Computed values

TaCrN2 in P4/mmm, +3% biaxial strain in the (001) plane; SevenNet-l3i5 (machine-learned potential); volume: 10.4 Å³/atom